Simulation summary

formula; case; theory; remark; result
an adlayer of atomic Cl on Ni(111); 0.85 nm² cell; optB88-vdW//rev-vdW-DF2; "not checked against measurements; lies above a mixture of thinner and denser layers in rev-vdW-DF2"; adlayer formation energy per adsorbate at 11.8/nm², with gas-phase Cl2 as the reference state -1.29 eV
an adlayer of NH2 on Si-terminated C49-TiSi2(021) (axes a < c < b); 1.36 nm² cell; optB88-vdW//rev-vdW-DF2; "not checked against measurements; the surface itself rearranges; may be far too high, as forms that rebuild the surface were set aside"; E_form per adsorbate (mean, 16.2 nm⁻², reference states NH3(g), H2(g)) -0.26 eV
adlayer of EtCp on Ni/Si-terminated NiSi(111); 1.16 nm² surface supercell; r²SCAN+rVV10//rev-vdW-DF2; "not checked against measurements; a forced packing, past saturation"; E_form per adsorbate (mean, 5.2 nm⁻², reference states CH4(g), H2(g)) 7.68 eV
C2H5 adsorbed on Ir(111); 1.03 nm² surface supercell; rev-vdW-DF2; -; "E_form per adsorbate (mean, 6.8 nm⁻², reference states CH4(g), H2(g)) 1.10 eV; E_form per adsorbate (mean, 7.8 nm⁻², reference states CH4(g), H2(g)) 1.30 eV; E_form per adsorbate (mean, 8.7 nm⁻², reference states CH4(g), H2(g)) 1.59 eV"